Calculated properties

Compound; Symmetry; System; Method; Result
orthorhombic intermetallic TiRh₂; Cmmm; -; r2SCAN; longest distance from Rh to its first shell of neighbours 2.844 Å
orthorhombic intermetallic Mg₄NiRh; Cmmm; -1% (010) biaxial strain; r2SCAN; "longest distance from Rh to its first shell of neighbours 2.646 Å; strain normal to the (010) plane 0.653 %"